DFT results

At the r2SCAN level, LaYPt$_{4}$Ga$_{4}$ (space group P4mm) ((001)-plane biaxial strain: +1%) shows an energy relative to the unstrained structure of 0.667 meV atom⁻¹ and an average in-plane normal stress (+ tensile, − compressive) of 0.615 GPa.

At the SevenNet-0 (machine-learned potential) level, NiPt$_{3}$Si$_{4}$ (space group Pm) ((100)-plane biaxial strain: +1%) shows an energy relative to the unstrained structure of 1.443 meV atom⁻¹ and an average in-plane normal stress (+ tensile, − compressive) of 1.569 GPa.

According to GFN1-xTB (tight binding), ordered AlAs$_{0.8}$Sb$_{0.2}$ (space group I$\bar{4}$m2) ((001)-plane biaxial strain: +0.5%) has an energy relative to the unstrained structure of 0.251 meV atom⁻¹ and an average in-plane normal stress (+ tensile, − compressive) of 0.355 GPa.

At the PET-MAD-S 1.6 (machine-learned potential) level, fluorite-type CoSi$_{2}$ ((110)-plane biaxial strain: -0.8%) shows an energy relative to the unstrained structure of 1.530 meV atom⁻¹ and an average in-plane normal stress (+ tensile, − compressive) of -2.456 GPa.